{"compound": "rhombohedral BaSr3Te2Se2", "space_group": "R-3m", "system": "Rb_Sr", "method": "the study of a defect (r2SCAN, against HSE06's band edges, with one trapped carrier's self-interaction removed)", "defect formation energy E_f (E_F at midgap, most favorable chemical potentials) [eV]": 0.05}
{"compound": "monoclinic MgZr4O9", "space_group": "C2/m", "system": "Cu_i", "method": "the study of a defect (r2SCAN, against HSE06's band edges)", "defect formation energy E_f (E_F at midgap, most favorable chemical potentials) [eV]": 1.39, "Cu_i formation energy (E_F at midgap, elemental Cu reference) [eV]": 1.39}
{"compound": "monoclinic Li2ZnGaAlS5", "space_group": "C2", "system": "P_S", "method": "the study of a defect (r2SCAN+rVV10, against HSE06's band edges, with one trapped carrier's self-interaction removed)", "defect formation energy E_f (E_F at midgap, most favorable chemical potentials) [eV]": 0.30}
{"compound": "Ag2TiS3", "space_group": "P31m", "system": "Cl on S's site", "method": "the study of a defect (r2SCAN+rVV10, against HSE06's band edges, with one trapped carrier's self-interaction removed)", "defect formation energy E_f (E_F at midgap, most favorable chemical potentials) [eV]": 0.02}
{"compound": "rhombohedral CdAlSbSe", "space_group": "R3m", "system": "H_i", "method": "the study of a defect (r2SCAN, against HSE06's band edges)", "defect formation energy E_f (E_F at midgap, most favorable chemical potentials) [eV]": 1.65}
{"compound": "Rb2CuI3", "space_group": "Pnma", "system": "interstitial H", "method": "the study of a defect (r2SCAN, against HSE06's band edges)", "defect formation energy E_f (E_F at midgap, most favorable chemical potentials) [eV]": 1.80, "defect formation energy of interstitial hydrogen in the +1 charge state for E_F at the top of the valence band [eV]": 0.91}
{"compound": "orthorhombic Be3WN4", "space_group": "Pmn2_1", "system": "Cu_i", "method": "the study of a defect (r2SCAN, against HSE06's band edges)", "defect formation energy E_f (E_F at midgap, most favorable chemical potentials) [eV]": 2.85, "Cu_i formation energy (E_F at midgap, elemental Cu reference) [eV]": 2.85}
{"compound": "quartz (SiO2)", "space_group": "P3_121", "system": "H_i", "method": "the study of a defect (r2SCAN, against HSE06's band edges)", "defect formation energy E_f (E_F at midgap, most favorable chemical potentials) [eV]": 1.87}
{"compound": "triclinic BaSi5BO2N7", "space_group": "P1", "system": "Ar_i", "method": "the study of a defect (r2SCAN, against HSE06's band edges)", "defect formation energy E_f (E_F at midgap, most favorable chemical potentials) [eV]": 4.28, "formation energy of the interstitial with the Fermi level at midgap, referenced to the pure element [eV]": 4.28}
{"compound": "tetragonal ZnAl2SnAs4", "space_group": "I-4", "system": "H_i", "method": "the study of a defect (r2SCAN+rVV10, against HSE06's band edges)", "defect formation energy E_f (E_F at midgap, most favorable chemical potentials) [eV]": 1.72}
{"compound": "BaZnS2", "space_group": "Pnma", "system": "P on S's site", "method": "the study of a defect (r2SCAN, against HSE06's band edges)", "defect formation energy E_f (E_F at midgap, most favorable chemical potentials) [eV]": 1.02}
{"compound": "BeGeN2", "space_group": "Pna21", "system": "interstitial F", "method": "the study of a defect (r2SCAN, against HSE06's band edges)", "defect formation energy E_f (E_F at midgap, most favorable chemical potentials) [eV]": 5.75, "F_i formation energy (E_F at midgap, elemental F reference) [eV]": 1.26}
{"compound": "CuBe2GaTe4", "space_group": "Pc", "system": "interstitial H", "method": "the study of a defect (r2SCAN, against HSE06's band edges)", "defect formation energy E_f (E_F at midgap, most favorable chemical potentials) [eV]": 1.85}
{"compound": "hexagonal Sr3SnO", "space_group": "P6_3/mmc", "system": "H_i", "method": "the study of a defect (r2SCAN, against HSE06's band edges)", "defect formation energy E_f (E_F at midgap, most favorable chemical potentials) [eV]": 0.69}
{"compound": "monoclinic Cd2ZnSe3", "space_group": "Cc", "system": "As_Se", "method": "the study of a defect (r2SCAN, against HSE06's band edges, with one trapped carrier's self-interaction removed)", "defect formation energy E_f (E_F at midgap, most favorable chemical potentials) [eV]": 0.92}
{"compound": "BSe", "space_group": "C2/m", "system": "interstitial H", "method": "the study of a defect (r2SCAN+rVV10, against HSE06's band edges)", "defect formation energy E_f (E_F at midgap, most favorable chemical potentials) [eV]": 2.27}
{"compound": "Ti6Al2O", "space_group": "Fm-3m", "system": "interstitial H", "method": "the study of a defect (r2SCAN, against HSE06's band edges)", "defect formation energy E_f (E_F at midgap, most favorable chemical potentials) [eV]": -0.22}
{"compound": "CaLaAgHgO4", "space_group": "P2/m", "system": "Na on Ca's site", "method": "the study of a defect (r2SCAN, against HSE06's band edges)", "defect formation energy E_f (E_F at midgap, most favorable chemical potentials) [eV]": 0.07}
{"compound": "Al2WO6", "space_group": "P321", "system": "interstitial F", "method": "the study of a defect (r2SCAN, against HSE06's band edges)", "defect formation energy E_f (E_F at midgap, most favorable chemical potentials) [eV]": 3.90, "F_i formation energy (E_F at midgap, elemental F reference) [eV]": 0.94}
{"compound": "trigonal GeSi7C8", "space_group": "P3m1", "system": "B_C", "method": "the study of a defect (r2SCAN+rVV10, against HSE06's band edges)", "defect formation energy E_f (E_F at midgap, most favorable chemical potentials) [eV]": 1.76}
{"compound": "tetragonal Zn2TiO4", "space_group": "I-42d", "system": "H_i", "method": "the study of a defect (r2SCAN, against HSE06's band edges, with one trapped carrier's self-interaction removed)", "defect formation energy E_f (E_F at midgap, most favorable chemical potentials) [eV]": 0.37}
{"compound": "monoclinic Ga2SiO5", "space_group": "C2/c", "system": "F_i", "method": "the study of a defect (r2SCAN, against HSE06's band edges, with one trapped carrier's self-interaction removed)", "defect formation energy E_f (E_F at midgap, most favorable chemical potentials) [eV]": 4.09, "F_i formation energy (E_F at midgap, elemental F reference) [eV]": 1.34}
{"compound": "monoclinic Na3SbO", "space_group": "P2_1", "system": "H_i", "method": "the study of a defect (r2SCAN+rVV10, against HSE06's band edges)", "defect formation energy E_f (E_F at midgap, most favorable chemical potentials) [eV]": 1.25}
{"compound": "Mg3Be4Te7", "space_group": "P21", "system": "Li on Be's site", "method": "the study of a defect (r2SCAN, against HSE06's band edges, with one trapped carrier's self-interaction removed)", "defect formation energy E_f (E_F at midgap, most favorable chemical potentials) [eV]": -0.30}